Computed values

Formula & Symmetry & Theory & Remark & Calculated bandgap [eV] \\
\hline
sodium hyperoxide & Pnnm & HSE06 & - & 2.64 \\
Zr₂CuNaSe₅ & Cmcm & r²SCAN & - & 0.66 \\
RhNaSi₂O₆ & C2/c & r²SCAN & - & 2.11 \\
PrPoCl & P4/nmm & HSE06 & 4f levels left out & 0.75 \\
ordered Mg₀.₉₃₇₅Zn₀.₀₆₂₅O & P4/mmm & HSE06 & - & 6.08 \\
Cu₃Te₂ & P4̄2₁m & HSE06 & - & 0.00 \\
PdAuF5 & C2/c & HSE06 & - & 1.68 \\
MgHg2F6 & P42/mnm & HSE06 & - & 3.58 \\
Ir₆Ru₅Cr & Cmmm & r²SCAN & - & 0.00 \\
SnSbTeSe₂ & P2₁/m & HSE06 & - & 0.00 \\
Cd₂CuCl₆ & C2/m & r2SCAN+rVV10 & - & 0.34 \\
IrBiF₈ & P2₁/m & HSE06 & - & 2.06 \\
AlAsO4 & P21 & HSE06 & - & 6.28 \\
Al₂Pt₃Mg₃ & P6₃/mcm & r²SCAN & - & 0.00 \\
PmPr₂Cs₃Se₆ & C2/m & HSE06 & 4f levels left out & 2.57 \\
C₂₆H₂₀N₄O₁₈Tb₂ & P1̄ & HSE06 & 4f levels left out & 4.41 \\